Calculated properties

crystal & symmetry & method & result \\
\hline
AgMnVCl6 & No. 163 & r2SCAN+U & EFG tensor eigenvalue V_zz for Ag -1.38 ×10²¹ V/m²; η_Q(Ag) 0.00; EFG tensor eigenvalue V_zz for Mn 0.89 ×10²¹ V/m²; η_Q(Mn) 0.00; magnitude of the Mn quadrupole coupling constant 7.09 MHz; highest NQR transition frequency for Mn 2.13 MHz \\
AuGe5Te4 & No. 8 & r2SCAN+rVV10 & calculated E_gap with SO coupling 0.00 eV \\
Y3Pd3Ga8 & No. 12 & r2SCAN & imaginary part of the interband dielectric function at 3 eV 15; imaginary part of the interband dielectric function at 5 eV 8.2 \\
Y3Zr3NiTe2 & P-62m & r2SCAN & mean Bader charge on yttrium atoms 1.40 e; mean Bader charge on zirconium atoms 0.52 e; mean Bader charge on nickel atoms -2.31 e; mean Bader charge on tellurium atoms -1.73 e \\
TiNi9In2 & P4/mmm & r2SCAN & imaginary part of the interband dielectric function at 0.5 eV 52; imaginary part of the interband dielectric function at 0.75 eV 58; imaginary part of the interband dielectric function at 1 eV 67; imaginary part of the interband dielectric function at 1.25 eV 62; imaginary part of the interband dielectric function at 1.5 eV 52; imaginary part of the interband dielectric function at 2 eV 23 \\
Y2ScRhPd2Sn3 & Amm2 & r2SCAN & 450 nm reflectance 47 %; 550 nm reflectance 49 %; 633 nm reflectance 48 %; 650 nm reflectance 47 % \\
K2NaScBi2 & No. 72 & r2SCAN+rVV10 shifted to the HSE06 gap & index of refraction for a-polarized light (589 nm) 3.13; n_b(589 nm) 3.21; c-axis refractive index at 589 nm 4.03 \\
Ti2Pd4Zn3 & No. 12 & r2SCAN & volume per atom 14.5 Å3/atom \\
Sr2Pd6ZnB & No. 166 & r2SCAN & compression modulus 98 GPa \\
MgCoNi14 & Amm2 & r2SCAN & magnitude of the Co quadrupole coupling constant 33.2 MHz; highest NQR transition frequency for Co 6.99 MHz \\
Ag7ScF12 & No. 148 & HSE06 & calculated band gap E_g 0.00 eV \\
ScZr2Ru5B2 & No. 127 & r2SCAN & 450 nm reflectance 53 %; 550 nm reflectance 47 %; 633 nm reflectance 44 %; 650 nm reflectance 44 % \\